Computed values

compound  symmetry  case  theory  remark  result
tetragonal Cl4Cs2Yb (100) surface  No. 139  5.3 Å film  v2-sregTM  4f levels left out  ionisation energy 6.4 eV
orthorhombic Ir5Mo2Pt  No. 38  neutral Ir monovacancy (V_Ir) (site 2 of 3), 32-atom cell  r2SCAN+SOC  -  electronic DOS in a window of about ±0.4 eV centered on the Fermi energy 0.715 states/eV per atom